Computed values

| crystal | space group | case | theory | remark | result |
|---|---|---|---|---|---|
| N_O in amorphous In-Ga-Zn-O (In:Ga:Zn = 2:3:1) | - | on the oxygen site formerly bound to gallium at 1.91 Å, zinc at 1.95 and 1.98 Å and indium at 2.20 Å, Fermi energy at the conduction band edge, with respect to ½N2 and ½O2 | HSE06 (relaxed in HSE06) | a learned potential made the glass; not checked against measurements, and a related check on crystals missed; one site in one model | formation energy (charge 0) 4.76 eV; formation energy (charge -1) 3.28 eV |
| c-[C(CHCH2)CCHCHCH]* + O* → c-[C(CHCH2)CCCHCH]* + OH* on Ru(10-15) | - | - | rev-vdW-DF2 | the barrier may be too low, as DFT didn't follow the whole path | C-H distance in the transition state (breaking bond) 1.51 Å; H-O distance in the transition state (forming bond) 1.15 Å; magnitude of the transition state's imaginary frequency (rigid slab) 932 cm-1; net Bader charge on the adsorbate in the transition state -1.62 e; zero-point correction to the forward barrier -0.15 eV |
| adsorbed TaF3 on ε-TaN(10-11) (N termination) | - | - | detailed balance with unit sticking on RPBE//rev-vdW-DF2 | the same calculation in rev-vdW-DF2 missed its lab check on binding energies | log10 of the desorption rate constant in s⁻¹ (200 °C) -21.0; log10 of the desorption rate constant in s⁻¹ (300 °C) -14.3; log10 of the desorption rate constant in s⁻¹ (400 °C) -9.6 |
| gas-phase silylation Rh(acac)(cod) + Si2H6 → Rh(SiH3)(cod) + SiH3OC(CH3)(CHC(CH3)(O)) | - | acac: acetylacetonate, cod: 1,5-cyclooctadiene | PW6B95-D3(BJ)//ωB97X-D3(BJ) | not checked against measurements; a far lower saddle may exist | transition-state enthalpy at 298 K (relative to the separated reactants, singlet path, step 2 of 2) 29.2 kJ/mol |
| monoclinic hafnium oxide | - | defect pair of a native O interstitial and a native O interstitial, charge +2, atom: Hf with 8 O at 2.05 to 2.29 Å, 2.3 Å from the defect | DFT-r2SCAN | - | Bader charge of Hf (ground state) 2.63 e; change in the Bader charge of Hf (from the perfect crystal) -0.02 e |
| aluminum nitride | P63mc, #186 | ordered alloy formed by replacing 1 out of every 8 N atoms with Si, wurtzite-type, uncharged Al8N7Si cell in space group P3m1, under pure shear stress along [-12-10] on (10-10), remaining stresses relaxed | RPBE | - | true shear stress (at 1.4% shear strain) 0.44 GPa; true shear stress (at 3.5% shear strain) 1.31 GPa; true shear stress (at 7% shear strain) 3.24 GPa; true shear stress (at 10.5% shear strain) 5.37 GPa; true shear stress (at 14% shear strain) 7.50 GPa; true shear stress (at 17.5% shear strain) 9.23 GPa |
| IGZO | P2/m, #10 | native Ga interstitial, no cation disorder, net spin moment 1 μB in charge state +2 and 0 μB in charge state +1, charge state +1 being a metastable configuration | HISS + one-dimensional multiphonon theory with HSE06 coupling | one charge is never the lowest (negative U); the same atoms are lower as another defect; near or past the s-wave limit, so it only shows fast capture; such values missed their lab check badly, and real capture can be far faster | direct multiphonon capture cross-section at 300 K (electron capture at charge +2) 6e-12 cm² |
| 4H-SiC (P63mc) with P on 1.56% of the Si sites (7.6×10²⁰ cm⁻³) | - | periodic array of neutral dopants, site beside 4 C (quasi-cubic), at the undoped r2SCAN lattice, site symmetry 3m, no spin-orbit coupling | TASK on r²SCAN geometries | not checked against measurements; another form is close in energy, and other methods may prefer it | band velocity relative to the undoped band's (corrected for the array's band folding, at the Fermi surface) 0.96; spectral weight kept by the unfolded band (at the Fermi surface) 96 %; share of the band on P (at the Fermi surface) 4.4 %; share of the band on the replaced atom before doping (at the Fermi surface) 0.9 % |
| germanium | - | defect pair of N at a substitutional site and P at a substitutional site, at the measured lattice, charge 0, C3v symmetry, local vibrational mode: the 3rd highest of 3 | DFT-HSE06 | - | harmonic wavenumber (64-site cell, one k-point) 311 cm-1 |
| extra Mg atom in OSG (SiCOH) with a CH3:Si ratio of 1:3 | - | total charge +2, sample mean over the set of cells | DD-PBE0 on r²SCAN geometries | not checked against measurements; the glass is a bond-switching model | barrier to migrate 10 Å from its lowest site 1.74 eV |
| gas-phase reaction TeH(hmds) → Te + SiMe3(NHSiMe3) | - | hmds: bis(trimethylsilyl)amido | ωB97M(2)//PBE0-D3(BJ) | not checked against measurements; spin-orbit coupling is treated only roughly | reaction enthalpy at 298 K 52.6 kJ/mol |
| aqueous cleavage of the Ge-S bond of Ge(OH)3-SGeH3 (a cluster model of sulfur-passivated germanium) by HF2⁻ | - | explicit solvation by 3 further H2O, 1 mol dm⁻³ etchant, by an associative mechanism | ωB97M-V/SMD//B3LYP-D4 | this method missed its lab check | gas-phase electronic part of the Gibbs energy barrier at 25 °C -116.6 kJ/mol; continuum solvation part of the Gibbs energy barrier at 25 °C 113.3 kJ/mol; zero-point part of the Gibbs energy barrier at 25 °C 9.0 kJ/mol; thermal enthalpy part of the Gibbs energy barrier at 25 °C -2.7 kJ/mol; entropic (-TΔS) part of the Gibbs energy barrier at 25 °C 59.4 kJ/mol |
| clean Si(001)-2x1, one As in the nearest non-bonded like site of the top layer | - | reaction Si2H6(g) → Si2H5* + H* (dissociative adsorption) at the two atoms of one dimer (bare Si and bare Si), cell cross-section 2.36 nm² parallel to the surface | r²SCAN+rVV10 | not checked against measurements | adsorption energy before reaction (negative if bound) -0.60 eV; reaction energy (from the separated reactants to the product) -2.61 eV |
| isolated Bi atom on substrate-free 1H-WSe2 single layer with a through-thickness Se divacancy, one Se atom missing from each face at the same lateral site | - | adsorption configuration, supercell of 79 atoms excluding the adatom | HSE06+rVV10 on r²SCAN+rVV10 geometries | - | highest filled level relative to the vacuum (on the atom's side) -5.28 eV; lowest empty level relative to the vacuum (on the atom's side) -4.65 eV |
| clean W(110) surface after uptake of 21.2 H atoms/nm² | - | simulation cell with a 0.85 nm² cross-section parallel to the surface | r²SCAN+rVV10 | - | mean Bader charge before the modification (surface W bonded to 4 H of the added atoms) -0.07 e; mean Bader charge after the modification (surface W bonded to 4 H of the added atoms) 0.60 e; mean length of the intact back bonds to W before the modification (surface W bonded to 4 H of the added atoms) 2.717 Å; mean length of the intact back bonds to W after the modification (surface W bonded to 4 H of the added atoms) 2.754 Å |
| (010) YF3 surface | - | reaction Y(hfac)3* → Y vacancy + Y(hfac)3(g) at a top Y atom (originally bonded to 8 F), simulation cell with a 1.66 nm² cross-section parallel to the surface | r²SCAN+rVV10 | not checked against measurements; a state may be metastable; crowded by its periodic images | desorption energy of the etch product 3.86 eV |